DFT results

At the HSE06 on r²SCAN geometries level, an In atom (bonded to 6 O at 2.05 to 2.41 Å) in reduced-density amorphous InGaZnO₄ (ρ = 5.24 g cm⁻³) (defect-free, quenched sample 3) (remark: such values missed their lab check, which had only other elements; a learned potential made the glass) shows a nuclear quadrupole interaction constant C_Q(¹¹⁵In) of 252 MHz.